{"formula": "Au2Cu8Ge", "case": "(100) film, about 13 Å thick (on the ordered crystal's own axes)", "xc": "LDA", "work function [eV]": 5.2}
{"formula": "Al5GaP5As", "sg": "P1, #1", "xc": "r2SCAN+D3(BJ)-ATM", "formation energy [eV/atom]": -0.7}
{"formula": "HfZrAuAg", "sg": "P4mm", "case": "neutral Au-on-Zr antisite, 32-atom cell", "xc": "r2SCAN", "density of states within about 0.4 eV of the Fermi level [states/eV per atom]": 0.531}
{"formula": "Ca4Au5Si3", "sg": "Cm, #8", "case": "neutral Ca vacancy defect (Vac_Ca) (next to 7 Au, 4 Ca and 5 Si), 36-atom cell, from the pure elements", "xc": "r2SCAN+SOC", "remark": "doubtful: it includes the strain energy of another functional's geometry", "formation energy [eV]": 3.0}
{"formula": "Mg3HgSe4", "sg": "P-43m, #215", "case": "Ga substitutional on Hg (Ga_Hg), 1 in 4", "xc": "r2SCAN+D4", "substitution energy [eV]": 0.2}
{"formula": "Ag15In4Bi", "sg": "P4/mmm, #123", "case": "neutral Ag vacancy defect (Vac_Ag) (site 2 of 6), 40-atom cell, from the pure elements", "xc": "OFR2", "remark": "doubtful: it includes the strain energy of another functional's geometry", "formation energy [eV]": 0.6}
{"formula": "Mn2RhGa", "sg": "F-43m, #216", "case": "neutral Rh vacancy defect (Vac_Rh), 32-atom cell", "xc": "PBEsol", "remark": "not the ground state; doubtful", "mean outward shift of the defect site's first shell of neighbours [Å]": -0.189, "largest shift of a host atom [Å]": 0.293}
{"formula": "WMoCu2Al8", "sg": "P312, #149", "case": "Ga substitutional on Al (Ga_Al) (next to 6 Al, 3 Cu and 3 W), 1 in 24", "xc": "PBEsol", "density of states within about 0.4 eV of the Fermi level [states/eV per atom]": 0.569}
{"formula": "LiSbS", "sg": "P21/m, #11", "case": "O substitutional on S (O_S), 1 in 8", "xc": "HSE06", "substitution energy [eV]": -0.9}
{"formula": "potassium tetrachloroaurate (001)", "sg": "P21/c, #14", "case": "18.1 Å film", "xc": "HSE03", "calculated band gap [eV]": 2.5}
{"formula": "aluminum tantalate", "sg": "P2/c, #13", "xc": "r2SCAN", "density [g/cm³]": 7.483, "mean distance to the nearest neighbour [Å]": 1.898, "lattice constant a [Å]": 4.525, "lattice constant b [Å]": 5.458, "lattice constant c [Å]": 4.887, "β of the conventional cell [°]": 91.42, "observed": "AlTaO4 (alumotantite, Pbcn): density = 7.47 g/cm³"}
{"formula": "A15 Mo3Ge", "case": "Bi substitutional on Mo (Bi_Mo), 1 in 24", "xc": "LDA", "density of states within about 0.4 eV of the Fermi level [states/eV per atom]": 0.553}
{"formula": "MgGa (11-20)", "sg": "P-6m2, #187", "case": "4.7 Å film", "xc": "HSE06", "density of states within about 0.2 eV of the Fermi level [states/eV per atom]": 0.332}
{"formula": "FeBi2HfO6 (010)", "sg": "P21/c, #14", "case": "12.0 Å film", "xc": "TM", "largest spin moment on one atom [μB]": 3.540}
{"formula": "BeCuSeTe", "sg": "Cc, #9", "xc": "PET-MAD-S 1.6 (machine-learned potential)", "bulk modulus [GPa]": 61}
{"formula": "VRhSb (110)", "sg": "F-43m, #216", "case": "10.6 Å film", "xc": "LDA", "density of states within about 0.2 eV of the Fermi level [states/eV per atom]": 0.776, "spin polarisation near the Fermi level [%]": 75.09, "largest spin moment on one atom [μB]": 2.001}